Crystal  Symmetry  Case  Functional  Electron affinity [eV]
LiWSbO6  Pbcn  (130) surface, ending in half a plane of O over half a plane of O and O, from the bulk band edges  HSE06  5.2
half-Heusler TiRhSb(110) slab  F-43m  TiRhSb-terminated, with TiRhSb beneath, from the bulk band edges  HSE06  3.1
Ba<sub>5</sub>Se<sub>4</sub>S(010) slab  Immm  Ba<sub>5</sub>Se<sub>4</sub>S-terminated, with Ba<sub>5</sub>Se<sub>4</sub>S beneath, from the bulk band edges  r2SCAN+rVV10  2.3
Ba2Y2O5  C2/m  (100) surface, ending in O over Ba, from the bulk band edges  r2SCAN  0.2
Rb<sub>3</sub>Mn<sub>2</sub>Cl<sub>7</sub>(112) slab  I4/mmm  Rb-terminated, with Cl and 2 Cl beneath, from the bulk band edges  r2SCAN+U+rVV10  1.4
ScAsS(102) slab  Pnma  As-terminated, with S beneath, from the bulk band edges  r2SCAN  5.5
anhydrite (CaSO4)  Cmcm  (100) surface, ending in O over CaSO2, from the bulk band edges  HSE06  0.8
ethylenediammonium tetrachlorocadmate(100) slab  P2<sub>1</sub>/c  terminated by half a layer of Cd, with Cl beneath, from the bulk band edges  HSE06  3.4